{"formula": "PbB2Se4", "sg": "I422, no. 97", "xc": "GGA-PBEsol", "lowest optical phonon frequency at Γ (imaginary shown as negative) [cm⁻¹]": 25.04, "isotropic average of the lattice thermal conductivity tensor at 300 K [W/(m K)]": 2.869, "300 K lattice thermal conductivity (LTC) transverse to the c axis [W/(m K)]": 0.992, "lattice contribution to the c-axis thermal conductivity at 300 K [W/(m K)]": 6.623, "mean κ_lat of the monoisotopic crystal at T = 300 K [W/(m K)]": 3.075}
{"formula": "SnPt2Y", "sg": "Fm-3m, no. 225", "xc": "PET-MAD-S 1.6 (machine-learned potential)", "lowest optical phonon frequency at Γ (imaginary shown as negative) [cm⁻¹]": 21.00}
{"formula": "ZrSn2F8", "sg": "C2/m, no. 12", "case": "-1.2% biaxial strain in the (001) plane", "xc": "rVV10", "lowest optical phonon frequency at Γ (imaginary shown as negative) [cm⁻¹]": 53.16}
{"formula": "Sc2Co3Ir", "sg": "R-3m", "xc": "GGA-PBEsol", "lowest optical phonon frequency at Γ (imaginary shown as negative) [cm⁻¹]": 108.0}
{"formula": "YRa2AsO6", "sg": "Fm-3m, no. 225", "xc": "BEEF-vdW", "lowest optical phonon frequency at Γ (imaginary shown as negative) [cm⁻¹]": 98.95}
{"formula": "AlWTi", "sg": "Cmcm, no. 63", "xc": "GGA-PBEsol", "lowest optical phonon frequency at Γ (imaginary shown as negative) [cm⁻¹]": 91.27, "electron-phonon mass enhancement parameter λ": 0.537, "electron mean free path (EMFP) at 300 K [nm]": 4.250}
{"formula": "YMg2Si2", "sg": "P4/mmm, no. 123", "case": "+1.6% biaxial strain in the (001) plane", "xc": "HSE", "lowest optical phonon frequency at Γ (imaginary shown as negative) [cm⁻¹]": 135.7}
{"formula": "ZnNiPtTi", "sg": "I-4m2, no. 119", "case": "-0.75% uniaxial strain along [100]", "xc": "GGA-PBEsol", "lowest optical phonon frequency at Γ (imaginary shown as negative) [cm⁻¹]": 142.9}
{"formula": "cubic Cu3N", "xc": "MACE-MPA-0 (machine-learned potential)", "lowest optical phonon frequency at Γ (imaginary shown as negative) [cm⁻¹]": 88.75}
{"formula": "rhombohedral BaBiO3", "sg": "R-3", "xc": "PET-OMat-S (machine-learned potential)", "lowest optical phonon frequency at Γ (imaginary shown as negative) [cm⁻¹]": 10.45}
{"formula": "NaCuHgSnSe4", "sg": "I-4", "case": "+2.4% biaxial strain in the (110) plane, other dimensions held", "xc": "SevenNet-0 (machine-learned potential)", "lowest optical phonon frequency at Γ (imaginary shown as negative) [cm⁻¹]": 27.59}
{"formula": "ZnPdRhIn", "sg": "F-43m, no. 216", "case": "on the lattice of CdRhPdZn", "xc": "HSE", "lowest optical phonon frequency at Γ (imaginary shown as negative) [cm⁻¹]": 140.2}